Calculations on an O vacancy near the interface of amorphous Al2O3 on amorphous SiO2 (2.6 Å into the amorphous Al2O3 from interface 1) with HSE06 (remark: one site in one model; a nearby site is lower; a lower state of another sort isn't counted; a lower structure may be missing; this method missed its lab check) yield a thermodynamic charge-state transition energy (+2/+1) measured from the valence band top of amorphous Al2O3 of 2.83 eV.

With HSE06, we obtain for interstitial oxygen near the interface between amorphous Al2O3 and bixbyite In2O3(001) (0.0 Å into the amorphous Al2O3 from interface 2, bonded to 1 Al + 1 In + 1 O at charge +2, bonded to 4 In at charge -2) (remark: one site in one model; one charge is only metastable; the defect moves or rebonds away from this site; its depth differs with its charge; this method missed its lab check) a thermodynamic charge-state transition energy (0/-2) measured from the valence band top of amorphous Al2O3 of 2.17 eV and a thermodynamic transition level (0/-2), energy below the conduction band minimum of amorphous Al2O3 of 3.27 eV.